Ga2MgTeO6 [C2/c, no. 15], electron transport / HSE06 + SOC / Seebeck coefficient at 600 K (doping 1e+18 per cm³): -616 μV/K / Seebeck coefficient at 600 K (doping 1e+19 per cm³): -418 μV/K / Seebeck coefficient at 600 K (doping 1e+20 per cm³): -225 μV/K / Seebeck coefficient at 600 K (doping 1e+21 per cm³): -69 μV/K
CdAs2 [I4122], holes / HSE06 + SOC / Seebeck coefficient at 600 K (doping 1e+18 per cm³): 623 μV/K / Seebeck coefficient at 600 K (doping 1e+19 per cm³): 426 μV/K / Seebeck coefficient at 600 K (doping 1e+20 per cm³): 241 μV/K / Seebeck coefficient at 600 K (doping 1e+21 per cm³): 79 μV/K
Zr3PbO4F6 [Fm-3m, no. 225], p-type carriers / HSE06 + SOC / Seebeck coefficient at 600 K (doping 1e+18 per cm³): 552 μV/K / Seebeck coefficient at 600 K (doping 1e+19 per cm³): 355 μV/K / Seebeck coefficient at 600 K (doping 1e+20 per cm³): 169 μV/K / Seebeck coefficient at 600 K (doping 1e+21 per cm³): 50 μV/K
SrCaB5O9Cl·H2O [P1, no. 1], electron transport / HSE06 + SOC / Seebeck coefficient at 600 K (doping 1e+18 per cm³): -503 μV/K / Seebeck coefficient at 600 K (doping 1e+19 per cm³): -308 μV/K / Seebeck coefficient at 600 K (doping 1e+20 per cm³): -132 μV/K
ZnNa2Ge [Cmcm, no. 63], electron transport / r²SCAN + SOC (remark: The undoped crystal's own electrons and holes change the coefficient by 10 μV/K or more up to 10²⁰ per cm³ at 300 K, up to 10²⁰ at 600 K and up to 10²⁰ at 900 K, and the second set's often at heavier doping and lower temperature too. Those values hang on the overlap, and on giving electrons and holes the same relaxation time. r2SCAN can close a real gap. HSE06 gives these bands no gap) / Seebeck coefficient at 600 K (doping 1e+18 per cm³): -49 μV/K / Seebeck coefficient at 600 K (doping 1e+19 per cm³): -52 μV/K / Seebeck coefficient at 600 K (doping 1e+20 per cm³): -74 μV/K / Seebeck coefficient at 600 K (doping 1e+21 per cm³): -61 μV/K
CsSH [I4/m], electrons / r²SCAN + SOC / Seebeck coefficient at 600 K (doping 1e+18 per cm³): -544 μV/K / Seebeck coefficient at 600 K (doping 1e+19 per cm³): -348 μV/K / Seebeck coefficient at 600 K (doping 1e+20 per cm³): -170 μV/K / Seebeck coefficient at 600 K (doping 1e+21 per cm³): -66 μV/K
BaMg(SO4)2 [R-3], holes / r²SCAN + SOC (remark: The holes are so heavy that they may hop rather than move in bands, which the calculation assumes) / Seebeck coefficient at 600 K (doping 1e+18 per cm³): 826 μV/K / Seebeck coefficient at 600 K (doping 1e+19 per cm³): 628 μV/K / Seebeck coefficient at 600 K (doping 1e+20 per cm³): 430 μV/K / Seebeck coefficient at 600 K (doping 1e+21 per cm³): 236 μV/K
SnBa2Se2S2 [P2_1/m, no. 11], p-type carriers / r²SCAN + SOC / Seebeck coefficient at 600 K (doping 1e+18 per cm³): 585 μV/K / Seebeck coefficient at 600 K (doping 1e+19 per cm³): 388 μV/K / Seebeck coefficient at 600 K (doping 1e+20 per cm³): 200 μV/K / Seebeck coefficient at 600 K (doping 1e+21 per cm³): 53 μV/K
Ti2HfN4 [Cmcm, no. 63], p-type carriers / HSE06 + SOC / Seebeck coefficient at 600 K (doping 1e+18 per cm³): -11 μV/K / Seebeck coefficient at 600 K (doping 1e+19 per cm³): -8 μV/K / Seebeck coefficient at 600 K (doping 1e+20 per cm³): 27 μV/K / Seebeck coefficient at 600 K (doping 1e+21 per cm³): 61 μV/K
C4H6ClLiO6 [P-1, no. 2], p-type carriers / HSE06 + SOC (remark: The holes are so heavy that they may hop rather than move in bands, which the calculation assumes) / Seebeck coefficient at 600 K (doping 1e+18 per cm³): 847 μV/K / Seebeck coefficient at 600 K (doping 1e+19 per cm³): 649 μV/K / Seebeck coefficient at 600 K (doping 1e+20 per cm³): 450 μV/K / Seebeck coefficient at 600 K (doping 1e+21 per cm³): 250 μV/K
KCa4B3O9 [Ama2, no. 40], p-type carriers / r²SCAN + SOC / Seebeck coefficient at 600 K (doping 1e+18 per cm³): 740 μV/K / Seebeck coefficient at 600 K (doping 1e+19 per cm³): 542 μV/K / Seebeck coefficient at 600 K (doping 1e+20 per cm³): 344 μV/K / Seebeck coefficient at 600 K (doping 1e+21 per cm³): 144 μV/K
sodium indium tungstate [P2/c, no. 13], p-type carriers / HSE06 + SOC / Seebeck coefficient at 600 K (doping 1e+18 per cm³): 775 μV/K / Seebeck coefficient at 600 K (doping 1e+19 per cm³): 576 μV/K / Seebeck coefficient at 600 K (doping 1e+20 per cm³): 378 μV/K / Seebeck coefficient at 600 K (doping 1e+21 per cm³): 183 μV/K
Li3PS4 [Pmn21], holes / HSE06 + SOC / Seebeck coefficient at 600 K (doping 1e+18 per cm³): 720 μV/K / Seebeck coefficient at 600 K (doping 1e+19 per cm³): 522 μV/K / Seebeck coefficient at 600 K (doping 1e+20 per cm³): 329 μV/K / Seebeck coefficient at 600 K (doping 1e+21 per cm³): 161 μV/K
Cu2Sr2O5 [Pbam, no. 55], electron transport / HSE06 + SOC / Seebeck coefficient at 600 K (doping 1e+18 per cm³): -203 μV/K / Seebeck coefficient at 600 K (doping 1e+19 per cm³): -285 μV/K / Seebeck coefficient at 600 K (doping 1e+20 per cm³): -183 μV/K / Seebeck coefficient at 600 K (doping 1e+21 per cm³): -66 μV/K
Rb2PbCl6 [Fm-3m], holes / r²SCAN + SOC / Seebeck coefficient at 600 K (doping 1e+18 per cm³): 790 μV/K / Seebeck coefficient at 600 K (doping 1e+19 per cm³): 592 μV/K / Seebeck coefficient at 600 K (doping 1e+20 per cm³): 394 μV/K / Seebeck coefficient at 600 K (doping 1e+21 per cm³): 197 μV/K
Li2NaAsO4 [Pmn2_1, no. 31], electron transport / r²SCAN + SOC / Seebeck coefficient at 600 K (doping 1e+18 per cm³): -501 μV/K / Seebeck coefficient at 600 K (doping 1e+19 per cm³): -306 μV/K / Seebeck coefficient at 600 K (doping 1e+20 per cm³): -130 μV/K
Mg2BaSi2O7 [C2/c, no. 15], p-type carriers / r²SCAN + SOC (remark: The holes are so heavy that they may hop rather than move in bands, which the calculation assumes) / Seebeck coefficient at 600 K (doping 1e+18 per cm³): 808 μV/K / Seebeck coefficient at 600 K (doping 1e+19 per cm³): 609 μV/K / Seebeck coefficient at 600 K (doping 1e+20 per cm³): 411 μV/K / Seebeck coefficient at 600 K (doping 1e+21 per cm³): 216 μV/K
pyrite FeS2 [Pa-3], electrons / r²SCAN + SOC (remark: The undoped crystal's own electrons and holes change the coefficient by 10 μV/K or more up to 10¹⁸ per cm³ at 900 K, and the second set's often at heavier doping and lower temperature too. Those values hang on the gap, and on giving electrons and holes the same relaxation time. r2SCAN usually makes a gap too narrow) / Seebeck coefficient at 600 K (doping 1e+18 per cm³): -479 μV/K / Seebeck coefficient at 600 K (doping 1e+19 per cm³): -285 μV/K / Seebeck coefficient at 600 K (doping 1e+20 per cm³): -116 μV/K
Bi2Ba5O2 [C2/m, no. 12], p-type carriers / r²SCAN + SOC (remark: The undoped crystal's own electrons and holes change the coefficient by 10 μV/K or more up to 10¹⁹ per cm³ at 900 K, and the second set's often at heavier doping and lower temperature too. Those values hang on the gap, and on giving electrons and holes the same relaxation time. r2SCAN usually makes a gap too narrow. HSE06 gives these bands a gap of 1.11 eV) / Seebeck coefficient at 600 K (doping 1e+18 per cm³): 699 μV/K / Seebeck coefficient at 600 K (doping 1e+19 per cm³): 502 μV/K / Seebeck coefficient at 600 K (doping 1e+20 per cm³): 306 μV/K / Seebeck coefficient at 600 K (doping 1e+21 per cm³): 117 μV/K
lithium platinate [C2/m, no. 12], electron transport / r²SCAN + SOC / Seebeck coefficient at 600 K (doping 1e+18 per cm³): -709 μV/K / Seebeck coefficient at 600 K (doping 1e+19 per cm³): -511 μV/K / Seebeck coefficient at 600 K (doping 1e+20 per cm³): -316 μV/K / Seebeck coefficient at 600 K (doping 1e+21 per cm³): -148 μV/K
Cu2InBS4 [I-4], electrons / HSE06 + SOC / Seebeck coefficient at 600 K (doping 1e+18 per cm³): -408 μV/K / Seebeck coefficient at 600 K (doping 1e+19 per cm³): -218 μV/K / Seebeck coefficient at 600 K (doping 1e+20 per cm³): -81 μV/K
GaAl4Sb5 [Imm2], electrons / HSE06 + SOC / Seebeck coefficient at 600 K (doping 1e+18 per cm³): -597 μV/K / Seebeck coefficient at 600 K (doping 1e+19 per cm³): -401 μV/K / Seebeck coefficient at 600 K (doping 1e+20 per cm³): -220 μV/K / Seebeck coefficient at 600 K (doping 1e+21 per cm³): -88 μV/K
La2BaO4 [Fd-3m, no. 227], electron transport / r²SCAN + SOC / Seebeck coefficient at 600 K (doping 1e+18 per cm³): -512 μV/K / Seebeck coefficient at 600 K (doping 1e+19 per cm³): -317 μV/K / Seebeck coefficient at 600 K (doping 1e+20 per cm³): -151 μV/K / Seebeck coefficient at 600 K (doping 1e+21 per cm³): -84 μV/K
CuSrSeF [P4/nmm, no. 129], electron transport / r²SCAN + SOC / Seebeck coefficient at 600 K (doping 1e+18 per cm³): -428 μV/K / Seebeck coefficient at 600 K (doping 1e+19 per cm³): -236 μV/K / Seebeck coefficient at 600 K (doping 1e+20 per cm³): -85 μV/K
AuAgSr2O4 [C2/m, no. 12], electron transport / HSE06 + SOC / Seebeck coefficient at 600 K (doping 1e+18 per cm³): -693 μV/K / Seebeck coefficient at 600 K (doping 1e+19 per cm³): -494 μV/K / Seebeck coefficient at 600 K (doping 1e+20 per cm³): -298 μV/K / Seebeck coefficient at 600 K (doping 1e+21 per cm³): -119 μV/K
ordered Hf0.875Ti0.125O2 [P-1, no. 2], p-type carriers / DFT-HSE06 / Seebeck coefficient at 600 K (doping 1e+18 per cm³): 738 μV/K / Seebeck coefficient at 600 K (doping 1e+19 per cm³): 540 μV/K / Seebeck coefficient at 600 K (doping 1e+20 per cm³): 342 μV/K / Seebeck coefficient at 600 K (doping 1e+21 per cm³): 144 μV/K
AlGeS [R-3m, no. 166], p-type carriers / r²SCAN + SOC (remark: The undoped crystal's own electrons and holes change the coefficient by 10 μV/K or more up to 10¹⁸ per cm³ at 600 K and up to 10¹⁹ at 900 K, and the second set's often at heavier doping and lower temperature too. Those values hang on the gap, and on giving electrons and holes the same relaxation time. r2SCAN usually makes a gap too narrow. HSE06 gives these bands a gap of 0.78 eV) / Seebeck coefficient at 600 K (doping 1e+18 per cm³): 333 μV/K / Seebeck coefficient at 600 K (doping 1e+19 per cm³): 291 μV/K / Seebeck coefficient at 600 K (doping 1e+20 per cm³): 132 μV/K
lanthanum ditelluride [Pma2, no. 28], electron transport / HSE06 + SOC / Seebeck coefficient at 600 K (doping 1e+18 per cm³): 105 μV/K / Seebeck coefficient at 600 K (doping 1e+19 per cm³): 99 μV/K / Seebeck coefficient at 600 K (doping 1e+20 per cm³): 1 μV/K / Seebeck coefficient at 600 K (doping 1e+21 per cm³): -64 μV/K
cesium hexafluoroaurate [R-3, no. 148], p-type carriers / HSE06 + SOC (remark: The holes are so heavy that they may hop rather than move in bands, which the calculation assumes) / Seebeck coefficient at 600 K (doping 1e+18 per cm³): 813 μV/K / Seebeck coefficient at 600 K (doping 1e+19 per cm³): 615 μV/K / Seebeck coefficient at 600 K (doping 1e+20 per cm³): 416 μV/K / Seebeck coefficient at 600 K (doping 1e+21 per cm³): 216 μV/K
RuLa3I3 [P2_1/m, no. 11], electron transport / r²SCAN + SOC (remark: The undoped crystal's own electrons and holes change the coefficient by 10 μV/K or more up to 10²⁰ per cm³ at 300 K, up to 10²¹ at 600 K and up to 10²¹ at 900 K, and the second set's often at heavier doping and lower temperature too. Those values, of which some even have their sign reversed, hang on the overlap, and on giving electrons and holes the same relaxation time. r2SCAN can close a real gap. HSE06 gives these bands a gap of 0.14 eV) / Seebeck coefficient at 600 K (doping 1e+18 per cm³): 19 μV/K / Seebeck coefficient at 600 K (doping 1e+19 per cm³): 17 μV/K / Seebeck coefficient at 600 K (doping 1e+20 per cm³): -4 μV/K / Seebeck coefficient at 600 K (doping 1e+21 per cm³): -44 μV/K
BaSiO3 [P212121], holes / HSE06 + SOC (remark: The holes are so heavy that they may hop rather than move in bands, which the calculation assumes) / Seebeck coefficient at 600 K (doping 1e+18 per cm³): 827 μV/K / Seebeck coefficient at 600 K (doping 1e+19 per cm³): 629 μV/K / Seebeck coefficient at 600 K (doping 1e+20 per cm³): 431 μV/K / Seebeck coefficient at 600 K (doping 1e+21 per cm³): 234 μV/K
diaspore (aluminium oxyhydroxide), p-type carriers / HSE06 + SOC / Seebeck coefficient at 600 K (doping 1e+18 per cm³): 734 μV/K / Seebeck coefficient at 600 K (doping 1e+19 per cm³): 536 μV/K / Seebeck coefficient at 600 K (doping 1e+20 per cm³): 340 μV/K / Seebeck coefficient at 600 K (doping 1e+21 per cm³): 159 μV/K